Calculated properties

A defect pair of substitutional titanium on the silicon site and substitutional sulfur on the carbon site in 4H-SiC (4H polytype, charge 0, spin 1, on the quasi-cubic site of C and the quasi-cubic site of Si, about C3v symmetry, nucleus: S with 3 Si at 2.16 to 2.17 Å and 1 Ti at 2.31 Å, part of the defect, 2.31 Å from the atom with the most spin) was studied in r2SCAN on HSE06 geometries (remark: the isotropic part lacks core polarization), where its isotropic ³³S hyperfine constant equals -13.3 MHz and its uniaxial hyperfine constant (A∥ − a)/2 of sulfur-33 equals -0.09 MHz.

Interstitial nitrogen in InGaZnO4 (P2/m, monoclinic) (Ga and Zn ordered in rows, charge 0, spin 1/2, about Cs symmetry, nucleus: Ga with 1 N at 1.91 Å and 4 O at 1.93 to 1.94 Å, 1.91 Å from the atom with the most spin) was studied in HSE06 (remark: the isotropic part lacks core polarization), where its ⁶⁹Ga A-tensor eigenvalue of least magnitude equals -110 MHz, its gallium-69 hyperfine parameter along the principal axis of second-strongest coupling equals -115 MHz and its gallium-69 hyperfine parameter along the principal axis of strongest coupling equals -118 MHz.

Within r2SCAN, an O atom (bonded to 1 In, 1 Ga and 2 Zn; 2.67 Å from the defect) at an O vacancy (charge 0; the missing O was bonded to 1 In, 1 Ga and 2 Zn; nearest metals In at 1.6 Å, Ga at 1.9 Å, Zn at 2.1 Å, Zn at 2.1 Å and Zn at 3.5 Å) in amorphous In-Ga-Zn oxide (In:Ga:Zn = 1:3:6) (remark: not checked against measurements; a learned potential made the glass; with the core hole its sign may differ) is found to have an initial-state ΔBE(O 1s) vs. the O mean in the defect-free film of 0.48 eV and an initial-state oxygen 1s core-electron binding energy minus that of the same atom without the defect of 0.33 eV.

Within r2SCAN+rVV10, (001)-oriented polar orthorhombic Hf0.5Zr0.5O2 (space group Pca2_1) between short-circuited titanium-terminated TiN(111) electrodes (8 cation planes thick, ordered alloy, rock-salt TiN strained to fit the film, abrupt single-domain model, polarization counted from cubic fluorite, with 1/2 O removed and 1/2 F added for each outermost cation at its top interface, polarized away from the top interface) (remark: not checked against measurements; the film became distorted at an interface; the reference film became distorted at an interface; includes any change in the interface's reconstruction) is found to have an energy change from the stoichiometric interface (relative to O2 and F2 at 0 K, uncorrected) of 0.95 eV per O replaced.

Within r2SCAN+rVV10//rev-vdW-DF2, the reaction Sc(MeCp)3(g) + 3 SiH2I2(g) → ScSi(s) + 3 cyclo[C(CH2)CHCHCHCH](g) + 2 SiHI3(g) + 7/2 H2(g) (remark: this method missed its lab check, putting depositions too far uphill) is found to have a reaction energy (electronic) of 6.12 eV, a Δ_rG at 200 °C, p_i = 1 bar for every gas of 2.78 eV, a Δ_rG at 300 °C, p_i = 1 bar for every gas of 2.20 eV and a Δ_rG at 400 °C, p_i = 1 bar for every gas of 1.61 eV.

Within HSE06 at r2SCAN's lattice, a defect pair of interstitial hydrogen and a nitrogen-site vacancy in AlN (charge -1, C1 but nearly Cs symmetry, local vibrational mode: the highest of 3) is found to have a harmonic frequency of 2125 cm^-1.

Within PBEsol ΔSCF on r2SCAN+rVV10 geometries, a Cl atom (in Cl4W; bonded to W, and to 2 W of the surface) of reacted WCl6 (split into Cl4W (on W) and 2 × Cl (on W)) on bare W(110) surface (adsorbed at a surface density of 0.88 × 10¹⁴ per cm²) (remark: its lab check passed, but had no case like this; other products may be lower) is found to have a Cl 2p3/2 binding energy (referenced to the Fermi level, calibrated to one measured line) of 199.49 eV.

the aqueous wet-etch step in which HF breaks the Si-Br bond of Si(SiH3)3-Br (a cluster model for silicon previously etched with a halogen) (4 additional explicit water molecules, 1 M etchant, associative mechanism) was studied in PBE0-D3(BJ)/SMD//B3LYP-D4 (remark: this method missed its lab check; no saddle was found, so a constrained structure stands in for it; in ωB97M-V/SMD it lies below a neighboring minimum, so is no barrier from that side), where its first transition-state free energy with respect to infinitely separated reactants (silicon–fluorine bond formation and hydrogen transfer, 25 °C) equals 35.5 kJ/mol.

the gas-phase protolysis MoH3Cl + H2 → MoH4 + HCl was studied in ωB97X-D3(BJ), where its Mo–Cl interatomic distance for the bond that reacts in the first reactant equals 2.23 Å, its Mayer bond order of the first reactant's reacting molybdenum–chlorine bond equals 1.09, its atomic charge of Mo in the first reactant from Hirshfeld population analysis equals 0.55 e, its hydrogen-hydrogen internuclear separation in the reacting bond of the second reactant equals 0.76 Å and its Mayer bond order for the H-H bond of the second reactant that undergoes reaction equals 1.00.

Within harmonic transition-state theory on r2SCAN+rVV10//rev-vdW-DF2, the reaction Co(iPr-amd)2* → Co(CH3CH(CH3)NC(CH2)NCH(CH3)CH3)(iPr-amd)* + H* on Si-terminated CoSi2(111) precovered with 6.1 Co per nm² (1.49 nm² cell, iPr-amd: N,N'-diisopropylacetamidinate) (remark: the same calculation in rev-vdW-DF2 missed its lab check on clean surfaces' barriers; may include the slab's own magnetism; the program warned about an electronic state; may be too fast, as any rise to the separated fragments isn't counted; may be bound too weakly, as this method favours another spin) is found to have a log10 of the probability of reaction per surface impingement from the gas at 300 °C of 0.0.

The reaction H(surface) + HF(g) → F(surface) + H2(g) on Ge(100)-(2×1) passivated with one H per dimer atom, in which 3.1 H/nm² have been swapped for F (A = 1.28 nm² per surface cell) was studied in RPBE//r2SCAN+rVV10 (remark: r2SCAN+rVV10 missed its lab check on metals), where its mean ΔE_rxn from zero up to this coverage equals -0.28 eV and its average reaction energy from 1.6 per nm² to this coverage equals -0.27 eV.

Within HSE06 ΔSCF on r2SCAN+rVV10 geometries, a C atom (in C4H12NO3Si; bonded to 3 H and O) of the adsorbed product of the step O-SiMe2(NMe2)* + O3 → O-SiMe(NMe2)(OOOMe)* (earlier: SiMe2(NMe2)2 binds at O-H and loses NMe2 as HNMe2) on α-cristobalite SiO2(101) with 4.9 Q³ silanols/nm² (adsorbed at a surface density of 0.61 × 10¹⁴ per cm²) (remark: its lab check passed, but had no case like this; the product may have lower forms) is found to have a C 1s BE (vs. E_vac of the adsorbate-free surface, one-point calibration to experiment) of 291.64 eV.

A neutral As atom on Ge's site in clean Ge(001)-2×1, strained by −3.0% in its plane (1.20 nm² cell) was studied in RPBE//r2SCAN+rVV10 (remark: r2SCAN+rVV10 missed its lab check), where its energy of the atom in the second layer relative to the ninth layer equals -0.92 eV.

Within PBE0-D3(BJ)/SMD//B3LYP-D4, hydrolysis of SiH(GeH3)(OH)–GeH3 (a cluster mimicking SiGe) at the Si–Ge bond promoted by H3PO4(aq) (direct mechanism with no adduct intermediate, 3 additional explicit waters, etchant concentration 1 mol/L) (remark: this method missed its lab check; the change with temperature is unreliable; ωB97M-V's barriers for Ge and SiGe are far above those from measured etch rates) is found to have a log10 of the Eyring rate constant per bond (s⁻¹) at 80 °C and 1 M etchant of -2.6 and a log10 of the Eyring rate constant per bond (s⁻¹) at 160 °C and 1 M etchant of -1.7.

a short-circuited Rh(001)/KNbO3(001)/Rh(001) capacitor with a tetragonal P4mm film (16 cation planes thick, ending in NbO2 below and KO above, fcc Rh strained to fit the film, abrupt single-domain model, polarized toward the top interface) was studied in PBEsol on r2SCAN+rVV10 geometries (remark: the same calculation in HSE06 missed its lab check; sensitive to the k-mesh; a band edge is near the Fermi level in r2SCAN+rVV10, so carriers may spill into the film), where its φ_Bn at the interface where P points from the electrode into the film equals 0.06 eV, its φ_Bn at the interface where P points from the film into the electrode equals -0.08 eV, its Schottky barrier for holes Φ_Bp (P away from the contact) equals 1.49 eV and its p-type Schottky barrier with polarisation pointing towards the interface equals 1.63 eV.

Within r2SCAN+rVV10, an adjacent in-plane (P_Se)2 pair in free-standing monolayer 2H-WSe2 is found to have a favored charge state with the Fermi energy at the gap centre of -1 e.